{"formula": "Hf2SSe3", "sg": "P2/m", "case": "P substituting for S, 1 in 4", "xc": "HSE06+D3(BJ)", "substitution energy E_sub [eV]": 2.92}
{"formula": "monoclinic Y6Sb5Se (010)", "sg": "C2/m", "case": "6.4 Å film", "xc": "r2SCAN+SOC", "electron work function [eV]": 3.85}
{"formula": "trigonal Zr2Ta2AlC3", "sg": "P3m1", "case": "Ge replacing C (site 4 of 6), 1 in 24", "xc": "r2SCAN", "lattice parameter a [Å]": 3.235, "unit cell dimension c [Å]": 24.93, "mean distance between the dopant and its 6 nearest neighbours [Å]": 2.457, "atomic volume change ΔΩ/Ω_0 [%]": 1.594}
{"formula": "tetragonal NbPt3Al2 (110)", "sg": "P4/mmm", "case": "8.0 Å film", "xc": "PBEsol", "D(E) averaged from about 0.2 eV below to about 0.2 eV above E_F [states/eV per atom]": 0.599}
{"formula": "Co2PtCu4", "sg": "P1", "xc": "optB88-vdW", "remark": "doubtful: it includes the strain energy of another functional's geometry", "E_f [eV atom⁻¹]": 0.06}
{"formula": "Al3B2As5", "sg": "R3m", "case": "(11-20) surface, 3.7 Å film", "xc": "rev-vdW-DF2", "electron affinity [eV]": 4.16}
{"formula": "monoclinic La4GeSb", "sg": "P21/m", "xc": "r2SCAN", "lattice parameter a [Å]": 6.940, "b [Å]": 6.618, "unit cell dimension c [Å]": 9.068, "ρ [g/cm³]": 6.321, "average distance from each atom to its closest neighbor [Å]": 3.107, "lattice angle β of the conventional cell [°]": 108.9}
{"formula": "CaZrSi2O7", "sg": "C2", "case": "Al substituting for Si, 1 in 6", "xc": "HSE06", "remark": "doubtful: it includes the strain energy of another functional's geometry", "substitution energy E_sub [eV]": 2.84}